First-principles data

crystal & case & theory & remark & potential energy change ΔE$_{pot}$ from the resting slab and far-off projectile [eV] \\
\hline
pristine Si(100) in the p(2×2) asymmetric-dimer structure & one impact of a neutral 25 eV Ar atom, incident at 75° from the normal, on a line that passes 1.56 Å from Si at the top and 1.55 Å from Si 0.7 Å below the top, slab at 0 K, at the moment of the greatest force on the projectile & DFT (r2SCAN) & not checked against measurements; one trajectory, not a mean & 2.98 \\
free h-BN monolayer in vacuum & one impact of a neutral 35 eV Ar atom, incident along the normal, aimed at a point 0.1 Å from the highest B atom, on a line that passes 0.10 Å from B at the top and 1.38 Å from N at the top, slab at 0 K, at the moment of the greatest force on the projectile & HSE06 on r2SCAN geometries & not checked against measurements; one trajectory, not a mean & 17.25 \\